DFT results

r2SCAN predicts that La₄GeAs₂ (I4̄2d) has an a-axis lattice constant of 9.285 angstrom and a unit-cell parameter c of 9.271 angstrom.

vdW-DF-cx gives the neutral point defect V_Fe in HfRu₂FeC (hafnium ruthenium iron carbide) (P4/mmm) (supercell of 30 atoms) a DOS within ~0.4 eV of E_F of 0.643 states/eV per atom, a spin polarization ratio near the Fermi energy of -11.25 %, a cell spin magnetic moment of 1.418 μB and a maximum spin magnetic moment on a single atom of 0.504 μB.

PET-OMat-S (machine-learned potential) gives MnNb5Ge2 (P-4m2) a bulk modulus K of 164 GPa.

PBEsol predicts that a (100) slab of CrIr₂Rh intermetallic (I4/mmm) (d_slab = 7.5 Å) has a WF of 5.17 eV.

PBEsol predicts that the neutral point defect Pt_Ru in RuPt intermetallic (R3̄m) (supercell of 32 atoms) has a DOS within ~0.4 eV of E_F of 1.271 states/eV per atom.

In the lab, undoped MgSe (zinc blende, F-43m) shows a band gap of 4.05 eV (300 K). r²SCAN+D4 predicts that the point defect Na_Mg in wurtzite magnesium selenide (P6₃mc) (site fraction 1/18) has a calculated width of the largest electronic gap close to E_F of 3.267 eV and a calculated occupied-unoccupied gap of 0.000 eV.

HSE06 gives a slab model of the (010) surface of IrGa₂O₆ (iridium gallium oxide) (~10 Å thick, indexed on the ordered crystal's axes, outermost O replaced by Se) a magnetic moment of 0.08 μ_B/atom.

HSE06 predicts that the neutral point defect Mo_Cu (next to 4 Cu, 4 Mo and 4 Pt) in Mo₃Pt₂Cu₃ intermetallic (P4̄m2) (relative to the pure elements, supercell of 32 atoms) (remark: doubtful: it includes the strain energy of another functional's geometry) has an E_form of -0.16 eV.